{"compound": "BaMo3As3", "space_group": "P63/m", "method": "r2SCAN meta-GGA", "interband part of Im ε(ω) at a photon energy of 3 eV": 12, "interband part of Im ε(ω) at a photon energy of 5 eV": 13}
{"compound": "YSe2S", "space_group": "Cmcm", "method": "r2SCAN+rVV10", "interband part of Im ε(ω) at a photon energy of 0.5 eV": 20, "interband part of Im ε(ω) at a photon energy of 0.75 eV": 19, "interband part of Im ε(ω) at a photon energy of 1 eV": 6.4, "interband part of Im ε(ω) at a photon energy of 1.25 eV": 3.6, "interband part of Im ε(ω) at a photon energy of 1.5 eV": 2.4, "interband part of Im ε(ω) at a photon energy of 2 eV": 1.2}
{"compound": "La2Pd3GaSi4", "space_group": "P-4m2", "method": "r2SCAN meta-GGA", "interband part of Im ε(ω) at a photon energy of 0.5 eV": 49, "interband part of Im ε(ω) at a photon energy of 0.75 eV": 27, "interband part of Im ε(ω) at a photon energy of 1 eV": 19, "interband part of Im ε(ω) at a photon energy of 1.25 eV": 19, "interband part of Im ε(ω) at a photon energy of 1.5 eV": 20, "interband part of Im ε(ω) at a photon energy of 2 eV": 16}
{"compound": "LaPt2AlSi", "space_group": "P4/nmm", "method": "r2SCAN meta-GGA", "interband part of Im ε(ω) at a photon energy of 3 eV": 9.1, "interband part of Im ε(ω) at a photon energy of 5 eV": 8.5}